DFT-PBE run on YLaLi6Sb4 [P2/m], lattice fixed to that of Li6LaYBi4 finished: average nearest-neighbour interatomic distance = 2.900 angstrom, ⟨d⟩ from the Sb site to its 10 NNs = 3.114 angstrom
DFT-PBEsol run on Sr2CaGa3Si3H3 [R3] (remark: doubtful) finished: average nearest-neighbour interatomic distance = 2.087 angstrom
DFT-PBE run on TaSc3O7 [C222_1], biaxially strained by +2% in the (001) plane, cell otherwise fixed finished: average nearest-neighbour interatomic distance = 2.036 angstrom, shortest bond length from Ta to its first coordination sphere = 1.913 angstrom, longest Ta bond length in the first coordination shell = 2.076 angstrom
DFT-PBEsol run on NiCo2RuSi8 [Pmmm], [010], [100] shear strain component = +2.4% finished: average nearest-neighbour interatomic distance = 2.309 angstrom, shortest bond length from Ni to its first coordination sphere = 2.319 angstrom, longest Ni bond length in the first coordination shell = 2.349 angstrom
DFT-PBE run on WSTe, sheet, +0.5% biaxial strain in its plane finished: average nearest-neighbour interatomic distance = 2.541 angstrom, distance between the outermost atomic planes = 3.380 angstrom, shortest bond length from W to its first coordination sphere = 2.448 angstrom, longest W bond length in the first coordination shell = 2.729 angstrom
DFT-PBEsol run on CaVSi [P4/nmm], on the lattice of CaMnSi finished: average nearest-neighbour interatomic distance = 2.653 angstrom, ⟨d⟩ from the V site to its 4 NNs = 2.513 angstrom
DFT-PBEsol run on Sc2YN3 [P-3m1], biaxially strained by +2% in the (10-10) plane, cell otherwise fixed finished: average nearest-neighbour interatomic distance = 2.301 angstrom, shortest bond length from Y to its first coordination sphere = 2.387 angstrom, longest Y bond length in the first coordination shell = 2.400 angstrom
DFT-PBEsol run on ScHfB2 [Pmc2_1], lattice fixed to that of HfTiB2 finished: average nearest-neighbour interatomic distance = 2.115 angstrom, ⟨d⟩ from the Sc site to its 6 NNs = 2.432 angstrom
DFT-PBE run on indium phosphide [P6_3mc], lattice fixed to that of InAs finished: average nearest-neighbour interatomic distance = 2.676 angstrom, ⟨d⟩ from the P site to its 4 NNs = 2.680 angstrom
DFT-r2SCAN run on ordered W0.5Mo0.5O3 [Imma], [010], [001] shear strain component = +1.8% finished: average nearest-neighbour interatomic distance = 1.812 angstrom, shortest bond length from Mo to its first coordination sphere = 1.719 angstrom, longest Mo bond length in the first coordination shell = 1.897 angstrom
rev-vdW-DF2 run on WVS3Se [P3m1], lattice fixed to that of NbWS3Se finished: average nearest-neighbour interatomic distance = 2.429 angstrom, ⟨d⟩ from the V site to its 6 NNs = 2.389 angstrom
DFT (LDA) run on GeTaVS6, sheet, +3% uniaxial strain in its plane, at right angles to a shortest lattice vector finished: average nearest-neighbour interatomic distance = 2.360 angstrom, distance between the outermost atomic planes = 2.763 angstrom, shortest bond length from Ge to its first coordination sphere = 2.402 angstrom, longest Ge bond length in the first coordination shell = 2.460 angstrom, in-plane lateral strain = -0.653 %
DFT-r2SCAN run on SnS2 [Fd-3m], +2% uniaxial strain along [110], other dimensions held finished: average nearest-neighbour interatomic distance = 2.579 angstrom, shortest bond length from S to its first coordination sphere = 2.579 angstrom, longest S bond length in the first coordination shell = 2.596 angstrom
DFT-PBEsol run on SnZrPb2O6 [P4mm], lattice fixed to that of Pb2TiSnO6 finished: average nearest-neighbour interatomic distance = 2.100 angstrom, ⟨d⟩ from the Zr site to its 6 NNs = 2.037 angstrom
DFT-PBE run on BiSbSeTe2, two-dimensional crystal finished: average nearest-neighbour interatomic distance = 3.033 angstrom, distance between the outermost atomic planes = 7.191 angstrom, unit cell dimension a = 4.277 angstrom, ⟨d⟩ from the Bi site to its 6 NNs = 3.083 angstrom
DFT-PBEsol run on gallium(II) sulfide, two-dimensional crystal, uniaxial Δa/a_0 = -1.6%, with a the shortest lattice vector finished: average nearest-neighbour interatomic distance = 2.322 angstrom, distance between the outermost atomic planes = 4.626 angstrom, shortest bond length from Ga to its first coordination sphere = 2.322 angstrom, longest Ga bond length in the first coordination shell = 2.433 angstrom, in-plane lateral strain = 0.415 %
DFT-PBEsol run on Ga3PSb2 [I-4m2], lattice fixed to that of Ga3AsSb2 finished: average nearest-neighbour interatomic distance = 2.557 angstrom, ⟨d⟩ from the P site to its 4 NNs = 2.474 angstrom
DFT-PBEsol run on BiNiY [F-43m], lattice fixed to that of YPtBi finished: average nearest-neighbour interatomic distance = 2.879 angstrom, ⟨d⟩ from the Ni site to its 8 NNs = 2.879 angstrom
DFT (LDA) run on WTa3C4 [C2/c], uniaxial strain ∥ [100]: +1.6%, transverse dimensions constant finished: average nearest-neighbour interatomic distance = 2.189 angstrom, shortest bond length from Ta to its first coordination sphere = 2.188 angstrom, longest Ta bond length in the first coordination shell = 2.241 angstrom
DFT-r2SCAN run on FeLiP [P4/nmm], uniaxial strain ∥ [001]: +3%, transverse dimensions constant finished: average nearest-neighbour interatomic distance = 2.376 angstrom, shortest bond length from Li to its first coordination sphere = 2.739 angstrom, longest Li bond length in the first coordination shell = 2.770 angstrom
DFT (LDA) run on arsenic, two-dimensional crystal, both in-plane lattice constants changed by -2% finished: average nearest-neighbour interatomic distance = 2.449 angstrom, distance between the outermost atomic planes = 2.413 angstrom, shortest bond length from As to its first coordination sphere = 2.449 angstrom, longest As bond length in the first coordination shell = 2.470 angstrom
PBE+D3(BJ) run on SnWS4 [Pmma], uniaxial strain ∥ [010]: +1%, transverse dimensions constant finished: average nearest-neighbour interatomic distance = 2.445 angstrom, shortest bond length from S to its first coordination sphere = 2.359 angstrom, longest S bond length in the first coordination shell = 2.439 angstrom
DFT-r2SCAN run on Zr3CN2 [Immm], [001], [010] shear strain component = +3.6% finished: average nearest-neighbour interatomic distance = 2.304 angstrom, shortest bond length from N to its first coordination sphere = 2.306 angstrom, longest N bond length in the first coordination shell = 2.345 angstrom
DFT-PBEsol run on CsBSe3 [P2_1/c], uniaxial strain ∥ [010]: -3%, transverse dimensions constant finished: average nearest-neighbour interatomic distance = 2.348 angstrom, shortest bond length from Cs to its first coordination sphere = 3.545 angstrom, longest Cs bond length in the first coordination shell = 3.942 angstrom
DFT-r2SCAN run on BaFCl [P4/nmm], lattice fixed to that of SrFCl finished: average nearest-neighbour interatomic distance = 2.701 angstrom, ⟨d⟩ from the Ba site to its 4 NNs = 2.543 angstrom
DFT-PBE run on HfFe2BaO6 [P4/mmm], lattice fixed to that of BaAl2HfO6 finished: average nearest-neighbour interatomic distance = 2.021 angstrom, ⟨d⟩ from the Fe site to its 6 NNs = 1.902 angstrom
DFT-PBEsol run on PdPt3Mo2 [Pmm2], biaxially strained by +2% in the (001) plane, cell otherwise fixed finished: average nearest-neighbour interatomic distance = 2.720 angstrom, shortest bond length from Pt to its first coordination sphere = 2.693 angstrom, longest Pt bond length in the first coordination shell = 2.837 angstrom
DFT-PBEsol run on Fe2Si3 [P-4c2], uniaxial strain ∥ [100]: +1.5%, transverse dimensions constant finished: average nearest-neighbour interatomic distance = 2.207 angstrom, shortest bond length from Si to its first coordination sphere = 2.191 angstrom, longest Si bond length in the first coordination shell = 2.449 angstrom
DFT-PBEsol run on VHf3N4 [Pm-3m], lattice fixed to that of Hf3TiN4 finished: average nearest-neighbour interatomic distance = 2.218 angstrom, ⟨d⟩ from the V site to its 6 NNs = 2.218 angstrom
DFT-PBE run on InSbTe3, two-dimensional crystal, lattice fixed to that of BiSbTe3 finished: average nearest-neighbour interatomic distance = 3.008 angstrom, distance between the outermost atomic planes = 7.125 angstrom, ⟨d⟩ from the In site to its 6 NNs = 3.077 angstrom
DFT-PBE run on monoclinic hafnium oxide [P2_1/c], [100], [010] shear strain component = +1.8% finished: average nearest-neighbour interatomic distance = 2.079 angstrom, shortest bond length from Hf to its first coordination sphere = 2.032 angstrom, longest Hf bond length in the first coordination shell = 2.275 angstrom
DFT-PBEsol run on SrInH3 [Pm-3m], lattice fixed to that of LiSrH3 finished: average nearest-neighbour interatomic distance = 2.033 angstrom, ⟨d⟩ from the In site to its 6 NNs = 1.877 angstrom